{"formula": "amorphous InGaZnO₄ with a low mass density of 4.75 g cm⁻³", "case": "O atom (bonded to 1 In, 1 Ga and 1 Zn at 1.85 to 2.07 Å), defect-free, quenched sample 4", "xc": "LAK on r2SCAN geometries", "remark": "such values missed their lab check; a learned potential made the glass", "¹⁷O quadrupolar coupling constant C_Q [MHz]": 3.38}